{"compound": "α-cristobalite SiO₂(101) with 4.9 Q³ silanols/nm²", "system": "surface O atom (bonded to Si, and to V of the adsorbate; 0.3 Å below the adsorbate-free surface's top heavy atom) beside the adsorbed product of the step O-H* + V(NMe2)4 → O-V(NMe2)3* + HNMe2, coverage 0.61 per nm²", "method": "r2SCAN+rVV10", "remark": "the product may have lower forms", "bond length O-Si [Å]": 1.59, "bond length O-V (to the adsorbate) [Å]": 1.83}
{"compound": "(100) surface of Si₀.₅Ge₀.₅ with each dimer capped by OH at silicon and H at germanium, the groups alternating sides along the row", "system": "surface O atom (bonded to Si, and to W of the adsorbate; 0.1 Å below the adsorbate-free surface's top heavy atom) beside the adsorbed product of the step O-H* + WF6 → O-WF5* + HF, coverage 0.82 per nm²", "method": "r2SCAN+rVV10", "remark": "one random arrangement of the alloy; the product may have lower forms", "bond length O-Si [Å]": 1.69, "bond length O-W (to the adsorbate) [Å]": 1.82}